Simulation summary

With LAK, we obtain for Ta$_{3}$Ge$_{4}$Si$_{2}$ (No. 21) (+2% uniaxial deformation along [001]) a density of states within about 0.2 eV of the Fermi level of 0.363 states/eV per atom.
Calculations on W$_{3}$Mo$_{2}$ (No. 69) (under biaxial strain of -1.2% in the (100) plane) with TPSS yield a density of states within about 0.2 eV of the Fermi level of 0.492 states/eV per atom.
Calculations on rutile-type CrO$_{2}$ (+1% uniaxial deformation along [001]) with PBEsol+U yield a density of states within about 0.2 eV of the Fermi level of 0.129 states/eV per atom, a spin polarisation near the Fermi level of 100 % and a largest spin moment on one atom of 2.343 μB.
Calculations on Ru$_{3}$Ge$_{2}$ (No. 187) with LDA (VWN) (remark: doubtful: the average over energy may be far from the value at the Fermi level itself, and can even change the other way) yield a density of states within about 0.2 eV of the Fermi level of 1.192 states/eV per atom.
With PBE, we obtain for RbLi4La (No. 191) (uniaxially strained by -2% along [0001]) a density of states within about 0.2 eV of the Fermi level of 0.881 states/eV per atom.
With PBE, we obtain for Ti$_{3}$Co$_{3}$GeSi$_{2}$ (No. 174) (+2.4% uniaxial deformation along [1-100]) a density of states within about 0.2 eV of the Fermi level of 0.823 states/eV per atom.
With MS2, we obtain for L11 PtCu (No. 166) (+2% (0001) biaxial strain, out-of-plane dimension fixed) a density of states within about 0.2 eV of the Fermi level of 0.500 states/eV per atom and a mean Fermi velocity of 6.512 10⁵ m/s.
With PBE, we obtain for NbNiGe$_{2}$Si$_{2}$ (No. 5) a density of states within about 0.2 eV of the Fermi level of 0.723 states/eV per atom.
With LAK, we obtain for Al$_{3}$Zn (No. 221) a density of states within about 0.2 eV of the Fermi level of 0.337 states/eV per atom and a mean Fermi velocity of 15.31 10⁵ m/s.
Calculations on Ta$_{3}$NbP$_{4}$ (No. 25) with PBE yield a density of states within about 0.2 eV of the Fermi level of 0.176 states/eV per atom.
Calculations on antiperovskite Cu$_{3}$PdN (under biaxial strain of +1.5% in the (110) plane) with PBEsol yield a density of states within about 0.2 eV of the Fermi level of 0.117 states/eV per atom, an energy relative to the unstrained cell of 4.101 meV/atom and a mean in-plane stress, positive in tension of 4.095 GPa.
With PBE, we obtain for HfTaNiSi$_{2}$ (No. 119) a density of states within about 0.2 eV of the Fermi level of 0.855 states/eV per atom.
With r2SCAN, we obtain for CoPt$_{2}$RuSi$_{4}$ (No. 6) (1.5 GPa) a density of states within about 0.2 eV of the Fermi level of 0.177 states/eV per atom, a spin polarisation near the Fermi level of 20.96 % and a largest spin moment on one atom of 0.262 μB.
With vdW-DF-cx, we obtain for Zr$_{2}$HfS$_{6}$ (No. 139) (6 GPa) a density of states within about 0.2 eV of the Fermi level of 0.190 states/eV per atom.
With LDA, we obtain for ZnCuO2 (P4mm) (on the lattice of ZnSnO2) (remark: doubtful) a density of states within about 0.2 eV of the Fermi level of 0.268 states/eV per atom.
With r2SCAN, we obtain for CaSnO$_{2}$Se (No. 38) (remark: doubtful) a density of states within about 0.2 eV of the Fermi level of 0.034 states/eV per atom.